Simulation summary

Within r2SCAN+D3(BJ), BaSrCa₂O₂Se₂ (P3m1, #156) (remark: without LO-TO splitting) is found to have a highest zone-center phonon of 560 cm-1.